PBEsol on rescaled r2SCAN geometries predicts that the C interstitial in cubic trimolybdenum silicide (Pm-3n) (most favorable position, C surrounded by 1 Si and 1 Mo atoms, supplied by CH4 decomposition with H2 evolution) (remark: not checked against measurements) has a solution energy (without zero-point energy) of 4.87 eV and a solution energy (with zero-point energy from r2SCAN) of 4.32 eV.
r2SCAN + harmonic transition-state theory predicts that a vacant O site near the interface of orthorhombic-phase Hf0.5Zr0.5O2(100) on amorphous Al2O3 (1.3 Å into the amorphous Al2O3 from interface 1, total charge 0, reaction: the O vacancy + H2 → 2 H on its cations) (remark: one path at one site in one model; the H2 is bound to the site; only H's modes are counted, with one too many at the saddle; no tunnelling; not checked against measurements) has a kinetic isotope effect on the reverse rate, hydrogen over deuterium (at 125 °C) of 0.8 and a kinetic isotope effect on the reverse rate, hydrogen over deuterium (at 400 °C) of 0.8.
r2SCAN+rVV10 predicts that polar o-HfO2 co-doped with cation-site Y (6.25%) and anion-site H (3.12%) (relaxed lattice parameters and positions (zero stress), one Hf30Y2O62H2 SQS, no configurational averaging) (remark: not checked against measurements) has a Hill bulk modulus of 221 GPa and a Hill shear modulus of 114 GPa.
LAK on r2SCAN geometries gives an O atom (bonded to 1 Ga and 2 Zn at 1.80 to 1.96 Å) (the higher in coupling of 2 such) in amorphous Ga-Zn mixed oxide with a molar Ga-to-Zn ratio of 1:1 (sample 7, generated by quenching, no defect introduced) (remark: such values missed their lab check; a learned potential made the glass) a quadrupole coupling C_Q of ¹⁷O of 5.26 MHz.
collision-limit rate theory on PBE0-D3(BJ)//ωB97X-D3(BJ) predicts that YCl3 + CH3OH → Y(CH3O)Cl2 + HCl (gas-phase protonolysis) (remark: the same calculation in ωB97M-V missed its lab check on rates; no saddle was found, and the real rate may be far lower; the pair may be trapped as a complex) has a log10 of an upper bound on the rate constant in cm³ molecule⁻¹ s⁻¹ (100 °C, high-pressure limit) of -14.0, a log10 of an upper bound on the rate constant in cm³ molecule⁻¹ s⁻¹ (200 °C, high-pressure limit) of -13.0, a log10 of an upper bound on the rate constant in cm³ molecule⁻¹ s⁻¹ (300 °C, high-pressure limit) of -12.4 and a log10 of an upper bound on the rate constant in cm³ molecule⁻¹ s⁻¹ (400 °C, high-pressure limit) of -11.9.
BEEF-vdW on rev-vdW-DF2 geometries gives an ordered monolayer of the carboxylic acid C12H25NO2 (R-COOH → RCOO* + H*, R = 11-aminoundecyl, H* on a surface anion) on unmodified HfO2(001) in the monoclinic phase (packing density 3.79 molecules/nm², 1 per supercell) (remark: not checked against measurements; the surface may rebuild to a lower form; includes a rearrangement of the surface) a reaction energy per molecule (from the uncoated surface and the gas, negative if favourable) of -2.52 eV.
hybrid DFT (HSE06) gives a pair made of a Mg dopant on a Zr site and a Hf dopant on a Zr site in monoclinic zirconia (charge -1, spin 1/2, about C1 symmetry, nucleus: Hf with 7 O at 2.05 to 2.23 Å, part of the defect, 2.23 Å from the atom with the most spin) (remark: this charge is never the stable one; the isotropic part lacks core polarization) an isotropic ¹⁷⁷Hf hyperfine coupling a of -16.5 MHz and an axial ¹⁷⁷Hf hyperfine coupling b (A∥ = a + 2b) of -0.73 MHz.
HSE06 ΔSCF on r2SCAN+rVV10 geometries gives a C atom (in C7H13N2Zr; bonded to 3 H and N; one of 2 alike) of the adsorbed product of the step O-Zr(C5H5)(NMe2)2* + NH3 → O-Zr(C5H5)(NH2)(NMe2)* + HNMe2 (earlier: ZrCp(NMe2)3 binds at O-H and loses NMe2 as HNMe2) on α-cristobalite SiO2(101) with 4.9 single silanols per nm² (coverage 0.61 per nm²) (remark: not checked against measurements; the product may have lower forms) a core-level C 1s binding-energy shift (relative to C bonded to 3 H and N in gaseous ZrCp(NMe2)3) of 0.49 eV.
G0W0@ωB97X-D3(BJ)//ωB97X-D3(BJ) predicts that gaseous GaMe2(CH2SiMe3) (name: dimethyl(trimethylsilylmethyl)gallium) (remark: not checked against measurements) has a binding energy of occupied level 14 (counted from the highest, with levels of like energy grouped) of 23.0 eV and a binding energy of occupied level 15 (counted from the highest, with levels of like energy grouped) of 25.2 eV.
r2SCAN+rVV10 gives the etch step (*Ge)2GeF2 + H(g) → (*Ge)GeHF2 + *Ge• (H• breaking the Ge-Ge back bond; once the site has reacted with 1 F2) on fluorine-passivated Ge(100)-2×1 surface with one fluorine atom on each dimer atom (periodic slab with a lateral area of 1.28 nm²) (remark: this method missed its lab check on barriers; for an etchant aimed at that atom, though a free one may go elsewhere; no saddle was found; semilocal DFT tends to lower or remove radicals' barriers) an activation barrier (from the start of the path) of 0.00 eV.
DFT (r2SCAN) gives interstitial H near the interface of amorphous La2O3 on amorphous SiO2 (3.1 Å into the amorphous La2O3 from interface 1, bonded to 1 La + 1 O at charge +1, bonded to 3 La at charge -1) (remark: one site in one model; the H stays a proton, with its electrons on the stack's own atoms; the same calculation in HSE06 missed its lab check) an effective correlation energy U (charge 0) of -1.46 eV.
HISS gives a pair made of a vacant O site and a C dopant on an O site in monoclinic gallium oxide (at O sites with 3 Ga neighbors (average 1.91 Å) and 4 Ga neighbors (average 2.01 Å), spin moment 1 μB in the +1 charge state and 0 μB in the 0 charge state, with the +1 charge state in a metastable structure) (remark: one charge is never the lowest (negative U); this method missed its lab check) a transition level above valence band (+1/0) of 3.03 eV and a transition level below conduction band (+1/0) of 2.36 eV.